First-principles data

At the DFT-HSE06 level, BaCdH2O2At2 in Cm shows a mean distance from the Cd site to its 3 nearest neighbours of 2.342 Å.